Simulation summary

| compound | symmetry | theory | result |
|---|---|---|---|
| MgRhZnGa | F-43m, no. 216 | optB88-vdW | density of states within about 0.2 eV of the Fermi energy 0.397 states/eV per atom; ⟨vF⟩ 7.967 10⁵ m/s |
| RuRh2Ag | P4/mmm, no. 123 | mBEEF | density of states within about 0.2 eV of the Fermi energy 0.849 states/eV per atom; ⟨vF⟩ 4.862 10⁵ m/s |
| CdGeSe2 | P4/mmm | DFT (PBEsol) | density of states within about 0.2 eV of the Fermi energy 0.127 states/eV per atom; polycrystalline shear modulus in the Voigt-Reuss-Hill approximation 35.46 GPa; Hill-averaged Young's modulus 90.85 GPa; C11 116.9 GPa; C12 63.95 GPa; C13 28.67 GPa |
| BaNiCu | P-6m2, no. 187 | DFT (PBEsol) | density of states within about 0.2 eV of the Fermi energy 0.650 states/eV per atom; ⟨vF⟩ 3.741 10⁵ m/s; polycrystalline shear modulus in the Voigt-Reuss-Hill approximation 24.30 GPa; Hill-averaged Young's modulus 63.56 GPa; C11 96.45 GPa; C12 50.14 GPa |